Calculated properties

According to RPBE-D3//r2SCAN+rVV10, NF$_{3}$ on GaN(0001) with the top Ga atoms 75% NH$_{2}$- and 25% NH$_{3}$-covered (associative (non-dissociative) adsorption at 0.95 nm⁻²) (remark: not checked against measurements; the slab has an unscreened polarization field) has an adsorption energy (negative if bound) of -0.11 eV. According to ωB97M-V//r2SCAN+rVV10, CO$_{2}$ adsorbed on hydroxylated m-HfO$_{2}$(001), 7.6 bridging OH nm⁻² (associative (non-dissociative) adsorption at 0.95 nm⁻²) (remark: not checked against measurements; a bond of the surface opens) has an adsorption energy (negative if bound) of -0.75 eV.